Computed values

intermetallic Rh5CuAl6(001) slab (space group Immm, No. 71), 6.4 Å film by r2SCAN → surface energy 1.75 J/m²
intermetallic Ir2PdGa3(101) slab (space group P4/mmm, No. 123), 5.6 Å film by r²SCAN+SOC (remark: doubtful: it includes the strain energy of another functional's geometry) → surface energy 1.71 J/m²
intermetallic MgScHfFe(110) slab (space group P4mm, No. 99), 10.8 Å film by WC (remark: doubtful: it includes the strain energy of another functional's geometry) → surface energy 1.55 J/m²
intermetallic Fe2Co2Ni(100) slab (space group I4mm, No. 107), 4.9 Å film by r2SCAN → surface energy 2.53 J/m²